Computed values

| Compound | System | Functional | Remark | Result |
|---|---|---|---|---|
| the reaction H2O* → OH* + H* on Ru(10-15) precovered with 5.9 C2H5 per nm² | 1.35 nm² cell | harmonic transition-state theory on RPBE//rev-vdW-DF2 | the layer has a lower arrangement that the search missed; the search may have missed a lower arrangement of the layer; the reactant is unbound in this method, so this means little | log10 of the forward rate constant in s⁻¹ (200 °C) 2.6; log10 of the forward rate constant in s⁻¹ (300 °C) 4.2; log10 of the forward rate constant in s⁻¹ (400 °C) 5.3 |
| N2O* → NO* + N* on Rh(111) precovered with 3.0 PF3/nm² | slab cell with a surface area of 1.01 nm² | harmonic transition-state theory on rev-vdW-DF2 | this method missed its lab check on clean surfaces' barriers; the saddle is mainly another motion than the bond's breaking | log10 of the forward rate constant in s⁻¹ (200 °C) 10.8; log10 of the forward rate constant in s⁻¹ (300 °C) 11.1; log10 of the forward rate constant in s⁻¹ (400 °C) 11.2; log10 of the backward rate constant in s⁻¹ (300 °C, per site at unit coverages) -4.5; log10 of the reaction probability per collision from the gas (300 °C, if the layer doesn't block it) -0.2 |
| reaction IrCp(CO)2* → IrCp(CO)* + CO* on Ir(111) precovered with 5.0 O per nm² | slab cell with a surface area of 1.61 nm² | harmonic transition-state theory on optB88-vdW//rev-vdW-DF2 | the same calculation in rev-vdW-DF2 missed its lab check on clean surfaces' barriers; an adsorbate's ring lies on the surface, and has nearly left its metal; may be too fast, as any rise to the separated fragments isn't counted | log10 of the forward rate constant in s⁻¹ (200 °C) 7.5; log10 of the forward rate constant in s⁻¹ (300 °C) 8.5; log10 of the forward rate constant in s⁻¹ (400 °C) 9.2 |
| ALD surface step (CH3)2NNH2* + O* → CH3N(CH2)NH2* + OH* on Mo(110) with 10.7 nm⁻² of preadsorbed O | slab cell with a surface area of 1.12 nm² | harmonic transition-state theory on RPBE//rev-vdW-DF2 | the layer rearranges into a higher form than its reference, and a lower one may exist; the layer has a lower arrangement that the search missed; may be too fast, as any rise to the separated fragments isn't counted | log10 of the forward rate constant in s⁻¹ (200 °C, per site at unit coverages) -12.2; log10 of the forward rate constant in s⁻¹ (300 °C, per site at unit coverages) -7.9; log10 of the forward rate constant in s⁻¹ (400 °C, per site at unit coverages) -4.8 |